Simulation summary

r2SCAN meta-GGA gives interstitial oxygen near the interface between SiO2 and Si(110) (1.7 Å into the Si from interface 1, bonded to 2 Si at charge 0, bonded to 2 Si at charge -2) (remark: one site in one model; its rebonding leaves an atom further out short of a bond; the defect moves or rebonds away from this site; its depth differs with its charge; the same calculation in HSE06 missed its lab check) a disproportionation energy U_eff for 2 D^q → D^(q+1) + D^(q−1), q = -1 of -2.80 eV.

r2SCAN meta-GGA gives interstitial H near the interface of pseudomorphic Ge on Si(001) (4.1 Å into the Si from interface 1, bonded to 2 Si at charge +1, bonded to 1 Si at charge -1) (remark: one site in one model; its depth differs with its charge; the same calculation in HSE06 missed its lab check) a disproportionation energy U_eff for 2 D^q → D^(q+1) + D^(q−1), q = 0 of -0.15 eV.

HSE06 hybrid DFT gives V_Ga near the SiO2/Al0.25Ga0.75N interface on the polar faces of Al0.25Ga0.75N (5.8 Å into the Al0.25Ga0.75N from interface 1, the metal face, (0001), of Al0.25Ga0.75N against SiO2, at a site bonded to 4 N) (remark: one site in one model; the defect moves or rebonds away from this site; not converged with the cell's size; an unsure charge correction; this method missed its lab check) a disproportionation energy U_eff for 2 D^q → D^(q+1) + D^(q−1), q = +3 of 0.56 eV.

TASK gives a Si vacancy near the interface of SiO2 on relaxed Si0.5Ge0.5(001) (8.9 Å into the Si0.5Ge0.5 from interface 2, at a site bonded to 2 Ge + 2 Si) (remark: one site in one model; not converged with the cell's size; the same calculation in HSE06 missed its lab check) a disproportionation energy U_eff for 2 D^q → D^(q+1) + D^(q−1), q = 0 of 0.41 eV and a disproportionation energy U_eff for 2 D^q → D^(q+1) + D^(q−1), q = -1 of 0.15 eV.

DD-PBE0 predicts that interstitial O in non-crystalline In-Ga oxide of metal ratio In:Ga = 1:5 (at a site where it rests at charge 0 as a peroxide ion, with O bonded to Ga at 1.97 Å, Ga at 2.01 Å, and O bonded to Ga at 1.92 Å, Ga at 2.02 Å) (remark: a learned potential made the glass; not checked against measurements, and a related check on crystals missed; a single hole may be bound too weakly; one site in one model; includes a lasting rearrangement of the glass; a lower form of another sort isn't counted) has an effective correlation energy U of -1.90 eV.

HISS predicts that amorphous indium gallium zinc oxide (In:Ga:Zn = 2:1:2 in atomic ratio) with interstitial oxygen (at a site where it rests at charge 0 as a peroxide ion, with O bonded to Ga at 1.88 Å, In at 2.24 Å, and O bonded to In at 2.19 Å, In at 2.24 Å) (remark: a learned potential made the glass; not checked against measurements, and a related check on crystals missed; a single hole may be bound too weakly; one site in one model; includes a lasting rearrangement of the glass; a lower form of another sort isn't counted) has an effective correlation energy U of -1.03 eV.

r2SCAN meta-GGA gives an Al vacancy near the interface of Al0.25Ga0.75N strained in-plane to the GaN(0001) lattice (6.1 Å into the Al0.25Ga0.75N from interface 2, the N face, (000-1), of GaN against Al0.25Ga0.75N, at a site bonded to 4 N) (remark: one site in one model; the same calculation in HSE06 missed its lab check) a disproportionation energy U_eff for 2 D^q → D^(q+1) + D^(q−1), q = -1 of 0.40 eV.

HISS gives interstitial oxygen near the interface between Al2O3 and Si(001) (0.6 Å into the Si from interface 2, the lower (001) face of Si against Al2O3, bonded to 2 Si at charge 0, bonded to 2 Al at charge -2) (remark: one site in one model; not converged with the cell's size; its depth differs with its charge; the same calculation in HSE06 missed its lab check) a disproportionation energy U_eff for 2 D^q → D^(q+1) + D^(q−1), q = -1 of -1.66 eV.

HISS gives F_i near the a-Al2O3/a-InGaZn4O7 interface (5.3 Å into the amorphous Al2O3 from interface 1, bonded to 2 Al at charge +1, bonded to 1 Al at charge -1) (remark: one site in one model; includes a wider rearrangement of the stack; involves a charge at which the stack's own anions bond to each other; its depth differs with its charge; the same calculation in HSE06 missed its lab check) a disproportionation energy U_eff for 2 D^q → D^(q+1) + D^(q−1), q = 0 of 0.00 eV.

r2SCAN meta-GGA gives Si_C near the 4H-SiC(11-20)/SiO2 interface (3.8 Å into the 4H-SiC from interface 1, at a site bonded to 4 Si) (remark: one site in one model; the same calculation in HSE06 missed its lab check) a disproportionation energy U_eff for 2 D^q → D^(q+1) + D^(q−1), q = +1 of 0.33 eV.

HSE06 hybrid DFT predicts that O_i near the a-SiO2/a-InGaZnO4 interface (4.7 Å into the amorphous InGaZnO4 from interface 1, bonded to 1 Ga + 1 In + 1 O at charge +2, bonded to 2 Ga + 2 In at charge -2) (remark: one site in one model; the defect moves or rebonds away from this site; its depth differs with its charge; this method missed its lab check) has a disproportionation energy U_eff for 2 D^q → D^(q+1) + D^(q−1), q = +1 of -0.31 eV.

TASK predicts that an O vacancy near the interface of HfO2/SiO2 on Si(110) (0.1 Å into the amorphous HfO2 from interface 2, the first interface of SiO2 with HfO2, at a site bonded to 2 Hf + 1 Si) (remark: one site in one model; a nearby site is lower; a lower state of another sort isn't counted; a lower structure may be missing; the same calculation in HSE06 missed its lab check) has a disproportionation energy U_eff for 2 D^q → D^(q+1) + D^(q−1), q = +1 of 0.39 eV.

HISS predicts that W_Ga near the a-HfO2/a-InGa3Zn2O8 interface (0.9 Å into the amorphous InGa3Zn2O8 from interface 2, at a site bonded to 4 O) (remark: one site in one model; includes a wider rearrangement of the stack) has a disproportionation energy U_eff for 2 D^q → D^(q+1) + D^(q−1), q = +1 of -0.64 eV.

HSE06 hybrid DFT gives an O-vacancy defect close to the Al2O3-on-In0.5Ga0.5As(001) interface (In0.5Ga0.5As termination: As) (1.3 Å into the amorphous Al2O3 from interface 2, the lower As-terminated (001) face of In0.5Ga0.5As against Al2O3, at a site bonded to 3 Al) (remark: one site in one model; includes a wider rearrangement of the stack; not converged with the cell's size; a lower structure may be missing; this method missed its lab check) a disproportionation energy U_eff for 2 D^q → D^(q+1) + D^(q−1), q = +1 of -1.60 eV.

HISS predicts that Ge on Hf's site near the interface of monoclinic HfO2(001) on amorphous SiO2 (0.5 Å into the monoclinic HfO2 from interface 2, at a site bonded to 7 O) (remark: one site in one model; includes a wider rearrangement of the stack; involves a charge at which the stack's own anions bond to each other; the same calculation in HSE06 missed its lab check) has a disproportionation energy U_eff for 2 D^q → D^(q+1) + D^(q−1), q = +1 of -1.27 eV.

HSE06 hybrid DFT predicts that H_i near the a-Al2O3/a-SiO2 interface (4.7 Å into the amorphous SiO2 from interface 1, bonded to 1 O at charge +1, bonded to 1 Si at charge -1) (remark: one site in one model; includes a wider rearrangement of the stack; the H stays a proton, with its electrons on the stack's own atoms; not converged with the cell's size; this method missed its lab check) has a disproportionation energy U_eff for 2 D^q → D^(q+1) + D^(q−1), q = 0 of -1.14 eV.